Calculated properties

single CuInP2S6-type layer of AgAlP2Se6, undistorted form, cell fixed to the polar phase
functional: r2SCAN
remark: not checked against measurements; it has no polar well
energy measured from the polar state: -0.01 meV per 10-atom cell